Simulation summary

| crystal | system | functional | remark | result |
|---|---|---|---|---|
| shorted FeCAP made of (001)-oriented Pca21 Hf<sub>0.5</sub>Zr<sub>0.5</sub>O<sub>2</sub> and (100)-oriented, oxygen-terminated RuO<sub>2</sub> electrodes | 8 cation planes thick, ordered alloy, rutile RuO2 strained to fit the film, abrupt single-domain model, polarization counted from cubic fluorite, with 1/2 O removed for each outermost cation at its top interface, polarized toward the top interface, polarity named as it started, at the interface that the polarization points away from | r²SCAN+rVV10 | not checked against measurements; the film didn't stay uniform, so its phase and any polarization are only the starting ones; the relaxation didn't fully converge; an electrode reconstructed; the film reconstructed here | areal density of contacts from the film's O to the electrode's Ru 7.6 per nm²; shortest length of contacts from the film's O to the electrode's Ru 1.91 Å; mean length of contacts from the film's O to the electrode's Ru 2.00 Å; areal density of contacts from the film's Zr to the electrode's O 3.8 per nm²; shortest length of contacts from the film's Zr to the electrode's O 2.05 Å; mean length of contacts from the film's Zr to the electrode's O 2.10 Å |
| polar Pca2_1 HfO<sub>2</sub>(111) slab between the (0001) faces of two ruthenium electrodes shorted together | 6 cation planes thick, hcp Ru strained to fit the film, abrupt single-domain model, polarization counted from cubic fluorite, with 1 O added for each outermost cation at its top interface, polarized toward the top interface, at the interface that the polarization points toward | r²SCAN+rVV10 | not checked against measurements | areal density of contacts from the film's O to the electrode's Ru 26.7 per nm²; shortest length of contacts from the film's O to the electrode's Ru 1.99 Å; mean length of contacts from the film's O to the electrode's Ru 2.05 Å; areal density of contacts from the film's Hf to the electrode's Ru 13.4 per nm²; shortest length of contacts from the film's Hf to the electrode's Ru 3.53 Å; mean length of contacts from the film's Hf to the electrode's Ru 3.67 Å |
| a shorted capacitor of polar (Pca21) Hf0.5Zr0.5O2 (111) between Ru(0001) electrodes | 6 cation planes thick, ordered alloy, hcp Ru strained to fit the film, abrupt single-domain model, polarization counted from cubic fluorite, with Ta in place of the metal of the electrode's first plane at its top interface, polarized toward the top interface, at the interface that the polarization points away from | r²SCAN+rVV10 | not checked against measurements; the film became distorted at an interface | areal density of contacts from the film's O to the electrode's Ru 11.0 per nm²; shortest length of contacts from the film's O to the electrode's Ru 1.99 Å; mean length of contacts from the film's O to the electrode's Ru 2.19 Å; areal density of contacts from the film's Zr to the electrode's Ru 17.7 per nm²; shortest length of contacts from the film's Zr to the electrode's Ru 2.92 Å; mean length of contacts from the film's Zr to the electrode's Ru 3.40 Å |